Simulation summary

Calculations on InGaAs2 (space group R-3m) (+1.6% biaxial strain in the (0001) plane, other dimensions held) with PBE yield an average nearest-neighbor distance ⟨d_NN⟩ of 2.778 angstrom, a distance from arsenic to the closest atom in its first coordination shell of 2.736 angstrom and a longest As–neighbour distance in the first coordination sphere of 2.904 angstrom.